With r2SCAN, we obtain for an O atom (bonded to 1 In and 2 Ga; 3.33 Å from the defect) at an O vacancy holding one H (charge +1; as H on metal; the missing O was bonded to 1 In and 2 Ga; nearest metals Ga at 1.9 Å, In at 2.3 Å, Ga at 2.5 Å, Ga at 2.8 Å and Ga at 3.5 Å) in indium gallium oxide (amorphous, 1 In per 2 Ga) (remark: not checked against measurements; a learned potential made the glass; without the cell's charged background, about 0.2 eV higher per unit of positive charge; with the core hole its sign may differ) an initial-state O 1s binding-energy shift (relative to its element's mean in the defect-free film) of -0.44 eV and an initial-state O 1s binding-energy shift (relative to the same atom without the defect) of 0.06 eV.